Computed values

r2SCAN+rVV10 predicts that a gain peak (mostly the O-C stretch of CH3 bonded to O) in the infrared difference spectrum (after less before, reacting groups only, field normal to the surface, 20 cm-1 line width) of the step O-H* + Hf(MeCp)2Me(OMe) → O-Hf(MeCp)Me(OMe)* + MeCpH on α-cristobalite SiO2(101) with 4.9 single silanols per nm² (1.6 nm² cell) (remark: such values missed their lab check in r2SCAN+rVV10; the product may have lower forms) has a vibrational frequency in the harmonic approximation of 1135 cm⁻¹.